DFT results

When Au substituting for Pt (site 2 of 4) in MnFe3Pt4Ni8 in Pmm2 (25% Au) is calculated with PBEsol, the density of electronic states g(E) within roughly 0.4 eV on either side of the Fermi level is 0.909 states/eV per atom, the spin polarization around the Fermi energy is -42.32 %, the total spin magnetic moment of the cell is 18.6 Bohr magnetons and the maximum site-projected spin moment is 3.359 Bohr magnetons.